First-principles data

| Crystal | Symmetry | Theory | Formation energy [eV atom⁻¹] |
|---|---|---|---|
| Ba$_{3}$CaFe$_{2}$O$_{9}$ (barium calcium iron oxide) | P$\bar{3}$m1 | HSE06 | -2.06 |
| Ti4AuAsO2 | P-6m2 | r2SCAN | -1.59 |